DFT results

LDA predicts that tetragonal SnGe₃ (P4̄m2) has a V/N of 25.0 Å³/atom.
PBEsol predicts that cubic K₂CdZnF₆ (Fm3̄m) (lattice parameters set to Rb₂CdZnF₆ values) has a Poisson's ratio (Voigt–Reuss–Hill average) of 0.330, a polycrystalline longitudinal elastic wave velocity v_l of 4.877 km/s, a transverse sound velocity v_t of the polycrystalline aggregate of 2.459 km/s and a Debye temperature from elastic constants of 330.3 K.
HSE06 predicts that orthorhombic NaBa₂Sr₂B₃N₆ (Fmmm) (lattice parameters set to NaSr₂Pb₂B₃N₆ values) has a theoretical bandgap energy of 3.25 eV.
r2SCAN0 predicts that monoclinic Cu₄Zr₂Te₅S (Cm) has a theoretical minimum direct band gap of 1.705 eV.